Simulation summary

1. ScHf2Zr (space group R3m, no. 160): DFT-r2SCAN density of states at the Fermi level with spin-orbit coupling 1.27 per eV per atom, E_coh (SOC) 5.36 eV per atom
2. Hf4PdAg (space group P4/mmm): DFT-r2SCAN density of states at the Fermi level with spin-orbit coupling 0.62 per eV per atom
3. V3RuIr6 (space group P21/m): DFT-r2SCAN density of states at the Fermi level with spin-orbit coupling 0.54 per eV per atom, E_coh (SOC) 6.32 eV per atom
4. V4SnSiC2 (space group P-6m2, no. 187): DFT-r2SCAN density of states at the Fermi level with spin-orbit coupling 0.63 per eV per atom
5. HfNi3Pt4 (space group I4/mmm, no. 139): DFT-r2SCAN density of states at the Fermi level with spin-orbit coupling 0.96 per eV per atom, E_coh (SOC) 5.55 eV per atom
6. Zr3NiPt2Ga2Al (space group Amm2, no. 38): DFT-r2SCAN density of states at the Fermi level with spin-orbit coupling 0.23 per eV per atom
7. ScPtGaGe (space group Amm2): DFT-r2SCAN density of states at the Fermi level with spin-orbit coupling 0.40 per eV per atom
8. Hf5Zr2N2 (space group C2/m, no. 12): DFT-r2SCAN density of states at the Fermi level with spin-orbit coupling 0.86 per eV per atom, E_coh (SOC) 6.49 eV per atom
9. Hf2MnGa6 (space group C2/m, no. 12): DFT-r2SCAN density of states at the Fermi level with spin-orbit coupling 0.34 per eV per atom
10. Ta4C2SbP (space group P-6m2): DFT-r2SCAN density of states at the Fermi level with spin-orbit coupling 0.40 per eV per atom
11. Sc2Rh2Au (space group P4/mbm, no. 127): DFT-r2SCAN density of states at the Fermi level with spin-orbit coupling 0.52 per eV per atom
12. Ti6PtC4 (space group Cmcm, no. 63): DFT-r2SCAN density of states at the Fermi level with spin-orbit coupling 0.32 per eV per atom, E_coh (SOC) 6.74 eV per atom
13. UZrS4 (space group C2/m): r2SCAN+rVV10 density of states at the Fermi level with spin-orbit coupling 0.34 per eV per atom
14. Sr2Au3Sn (space group Pmm2, no. 25): DFT-r2SCAN density of states at the Fermi level with spin-orbit coupling 0.35 per eV per atom
15. Au8Si (space group I4/mmm): DFT-r2SCAN density of states at the Fermi level with spin-orbit coupling 0.34 per eV per atom
16. Zr4Ir12B15 (space group P-1, no. 2): DFT-r2SCAN density of states at the Fermi level with spin-orbit coupling 0.18 per eV per atom, E_coh (SOC) 6.76 eV per atom
17. Sc6CoTe2 (space group P-62m, no. 189): DFT-r2SCAN density of states at the Fermi level with spin-orbit coupling 0.69 per eV per atom
18. MgAu5 (space group P-62m, no. 189): DFT-r2SCAN density of states at the Fermi level with spin-orbit coupling 0.27 per eV per atom
19. ZrTi2SnC (space group P4/mmm, no. 123): DFT-r2SCAN density of states at the Fermi level with spin-orbit coupling 0.36 per eV per atom
20. CeAmSe3 (space group Cmcm): r2SCAN+rVV10 density of states at the Fermi level with spin-orbit coupling 1.90 per eV per atom
21. V6AuSn (space group Amm2, no. 38): DFT-r2SCAN density of states at the Fermi level with spin-orbit coupling 0.62 per eV per atom
22. Ta2Te3S (space group P-6m2, no. 187): r2SCAN+rVV10 density of states at the Fermi level with spin-orbit coupling 0.79 per eV per atom
23. Y4SnPSe2 (space group P2/m, no. 10): r2SCAN+rVV10 density of states at the Fermi level with spin-orbit coupling 0.26 per eV per atom
24. La2Pt2Ag (space group P4/mbm, no. 127): DFT-r2SCAN density of states at the Fermi level with spin-orbit coupling 0.67 per eV per atom
25. Ba2Pt3Sn5 (space group Ibam, no. 72): DFT-r2SCAN density of states at the Fermi level with spin-orbit coupling 0.36 per eV per atom
26. Sr2AuUS5 (space group Cmc2_1, no. 36): DFT-r2SCAN density of states at the Fermi level with spin-orbit coupling 0.36 per eV per atom
27. TaGa2Al (space group I4/mmm): DFT-r2SCAN density of states at the Fermi level with spin-orbit coupling 0.14 per eV per atom
28. La8RhIr3Au4 (space group R-3m, no. 166): DFT-r2SCAN density of states at the Fermi level with spin-orbit coupling 0.39 per eV per atom
29. BaCaAuSi3 (space group Fmmm, no. 69): DFT-r2SCAN density of states at the Fermi level with spin-orbit coupling 0.19 per eV per atom
30. Cs3AgHg2F9 (space group P-3m1, no. 164): DFT-r2SCAN density of states at the Fermi level with spin-orbit coupling 0.14 per eV per atom
31. Sc3Co2Sn3 (space group Cmcm): DFT-r2SCAN density of states at the Fermi level with spin-orbit coupling 0.43 per eV per atom
32. HfRh4Zn2Si (space group P4/mmm, no. 123): DFT-r2SCAN density of states at the Fermi level with spin-orbit coupling 0.20 per eV per atom, E_coh (SOC) 5.16 eV per atom